First-principles data

Q: What does r²SCAN give for SiGe (F-43m) with V on 3.12% of the Ge sites (7.3×10²⁰ cm⁻³) (ordered alloy, periodic array of neutral dopants, at the undoped r2SCAN lattice, no spin-orbit coupling) (remark: not checked against measurements)?
A: The atom-projected weight of V at the conduction band edge E$_C$ is 13 % and the difference in conduction band edge energy between spin channels (minority minus majority) is -0.086 eV.

Q: What does r²SCAN give for P-4m2 Si$_3$Ge with 7.5×10²⁰ V atoms/cm³ occupying 2.08% of the Si positions (ordered alloy, periodic array of neutral dopants, site beside 2 Si and 2 Ge, at the undoped r2SCAN lattice, site symmetry mm2, no spin-orbit coupling) (remark: not checked against measurements; another form is close in energy, and other methods may prefer it)?
A: The atom-projected weight of V at the conduction band edge E$_C$ is 1.3 % and the difference in conduction band edge energy between spin channels (minority minus majority) is 0.002 eV.